DFT-r2SCAN gives a neutral Ni vacancy (14-fold site) in IrCoNi2Al4 in I4mm (32-atom cell) a mean outward shift of the defect site's first shell of neighbours of -0.025 Å and a largest shift of a host atom of 0.062 Å. DFT-r2SCAN gives a neutral silicon antisite on the cobalt site (Si_Co) (next to 3 Ge, 8 Ni and 2 Si) in ordered CoNi₃Si₀.₅Ge₁.₅ in Pm, No. 6 (24-atom cell) a mean outward shift of the defect site's first shell of neighbours of -0.021 Å and a largest shift of a host atom of 0.373 Å.